Calculated properties

Task: estimate the r2SCAN result for CaMg$_9$Al$_3$ (space group C2/m).
Answer: modulus of rigidity 27.1 GPa, Young modulus 67.8 GPa, Poisson's ratio 0.25, crystallographic density D$_x$ 1.96 g cm⁻³, B 45.0 GPa and universal anisotropy 0.07

Q: What does r2SCAN give for Y$_5$Mg$_4$Ga (space group P4/mmm)?
A: The modulus of rigidity is 29.2 GPa, the Young modulus is 72.8 GPa, the Poisson's ratio is 0.25, the crystallographic density D$_x$ is 3.82 g cm⁻³, the B is 48.1 GPa and the universal anisotropy is 2.3.

Q: What does r2SCAN+rVV10 give for C₂₂H₂₇Cl₂NPb (space group C2)?
A: The modulus of rigidity is 5.7 GPa, the Young modulus is 14.9 GPa, the Poisson's ratio is 0.31, the crystallographic density D$_x$ is 1.83 g cm⁻³, the B is 12.8 GPa and the universal anisotropy is 0.74.

Task: estimate the r2SCAN+U result for Ba2Sr2Fe4O11 (space group Cmmm).
Answer: modulus of rigidity 83.3 GPa, Young modulus 208 GPa, Poisson's ratio 0.25, crystallographic density D$_x$ 5.82 g cm⁻³, B 138 GPa and universal anisotropy 0.18

Q: What does r2SCAN+rVV10 give for C$_{10}$H$_{16}$Li$_4$N$_2$O$_{10}$ (space group P$\bar{1}$)?
A: The modulus of rigidity is 11.8 GPa, the Young modulus is 29.6 GPa, the Poisson's ratio is 0.25, the crystallographic density D$_x$ is 1.67 g cm⁻³, the B is 13.0 GPa and the universal anisotropy is 4.0.

Task: estimate the r2SCAN result for Nb$_3$Si$_2$ (space group P4/mbm).
Answer: modulus of rigidity 122 GPa, Young modulus 305 GPa, Poisson's ratio 0.25, crystallographic density D$_x$ 7.01 g cm⁻³, B 203 GPa and universal anisotropy 0.08

Task: estimate the r2SCAN+U result for FeTi$_3$(PO$_4$)$_6$ (space group R3).
Answer: modulus of rigidity 41.4 GPa, Young modulus 95.9 GPa, Poisson's ratio 0.16, crystallographic density D$_x$ 2.77 g cm⁻³, B 45.1 GPa and universal anisotropy 0.90

Task: estimate the r2SCAN result for LiCu2P2 (space group I4/mmm).
Answer: modulus of rigidity 40.8 GPa, Young modulus 108 GPa, Poisson's ratio 0.32, crystallographic density D$_x$ 4.61 g cm⁻³, B 97.6 GPa and universal anisotropy 1.9

Task: estimate the r2SCAN result for BaRuAl$_3$ (space group Pm$\bar{3}$m).
Answer: modulus of rigidity 53.8 GPa, Young modulus 131 GPa, Poisson's ratio 0.22, crystallographic density D$_x$ 4.72 g cm⁻³, B 78.8 GPa and universal anisotropy 1.2

Task: estimate the r2SCAN+rVV10 result for SrCaSe$_2$ (space group R$\bar{3}$m).
Answer: modulus of rigidity 33.5 GPa, Young modulus 82.2 GPa, Poisson's ratio 0.23, crystallographic density D$_x$ 4.23 g cm⁻³, B 50.0 GPa and universal anisotropy 0.51

Q: What does r2SCAN+rVV10 give for AgSn2Sb3 (space group Cc)?
A: The modulus of rigidity is 17.8 GPa, the Young modulus is 47.4 GPa, the Poisson's ratio is 0.33, the crystallographic density D$_x$ is 5.86 g cm⁻³, the B is 47.0 GPa and the universal anisotropy is 0.63.

Q: What does r2SCAN give for CrCo$_3$P$_4$ (space group Pm)?
A: The modulus of rigidity is 125 GPa, the Young modulus is 301 GPa, the Poisson's ratio is 0.21, the crystallographic density D$_x$ is 6.37 g cm⁻³, the B is 166 GPa and the universal anisotropy is 0.37.

Q: What does r2SCAN give for La$_2$MgAg$_2$ (space group P4/mbm)?
A: The modulus of rigidity is 14.3 GPa, the Young modulus is 39.3 GPa, the Poisson's ratio is 0.37, the crystallographic density D$_x$ is 6.18 g cm⁻³, the B is 51.7 GPa and the universal anisotropy is 1.1.

Task: estimate the r2SCAN result for Fe$_2$TeSe$_3$ (space group Pm).
Answer: modulus of rigidity 34.5 GPa, Young modulus 86.1 GPa, Poisson's ratio 0.25, crystallographic density D$_x$ 6.27 g cm⁻³, B 54.2 GPa and universal anisotropy 0.30

Q: What does r2SCAN give for Mg$_8$InGa$_2$ (space group P$\bar{1}$)?
A: The modulus of rigidity is 20.3 GPa, the Young modulus is 52.9 GPa, the Poisson's ratio is 0.31, the crystallographic density D$_x$ is 3.22 g cm⁻³, the B is 45.6 GPa and the universal anisotropy is 0.07.

Q: What does r2SCAN give for TaNbAs4 (space group Cm)?
A: The modulus of rigidity is 101 GPa, the Young modulus is 245 GPa, the Poisson's ratio is 0.21, the crystallographic density D$_x$ is 8.75 g cm⁻³, the B is 138 GPa and the universal anisotropy is 0.26.